## (010) monoclinic intermetallic Co2AgCu2Al5 surface (space group No. 8), 6.0 Å film
PBEsol results
WF: 4.64 eV

## monoclinic hafnium sulfide (HfS3) (space group No. 11), point defect Y_Hf, 1 in 8
LDA results
remark: doubtful: it includes the strain energy of another functional's geometry
substitution energy: 0.54 eV